Within PBEsol, the (001) SrPb2F6 surface (Immm, no. 71) (slab thickness = 12.4 Å) is found to have an ionization energy of 6.23 eV.